InGaZnO4 with an amorphous structure, In atom (bonded to 5 O; 3.18 Å from the defect) at interstitial H (charge +1; as a hydroxyl; nearest metals Ga at 2.5 Å, Zn at 2.6 Å, Zn at 2.7 Å, In at 2.7 Å and Zn at 3.1 Å) | HSE06 on r2SCAN geometries (remark: such values missed their lab check, which had only other elements; a learned potential made the glass; the sign means little, as η is near 1) | ¹¹⁵In quadrupolar coupling constant C_Q 275 MHz